Computed values

## RbNaGa2Cl8 [R-3]
r2SCAN+rVV10 shifted to the HSE06 gap results
energy at which direct absorption first reaches 1 per micrometre: 6.10 eV
calculated optical absorption onset relative to Eg: 0.02 eV
energy at which direct absorption first reaches 10 per micrometre: 6.53 eV
absorption coefficient at 589 nm from direct transitions: 0.00 per μm
ideal solar cell efficiency for a 0.5 μm thick absorber with direct absorption only: 0.0 %

## MgTeO4 [Pnc2]
r2SCAN shifted to the HSE06 gap results
energy at which direct absorption first reaches 1 per micrometre: 3.60 eV
calculated optical absorption onset relative to Eg: 0.27 eV
energy at which direct absorption first reaches 10 per micrometre: 5.14 eV
absorption coefficient at 589 nm from direct transitions: 0.00 per μm
ideal solar cell efficiency for a 0.5 μm thick absorber with direct absorption only: 0.9 %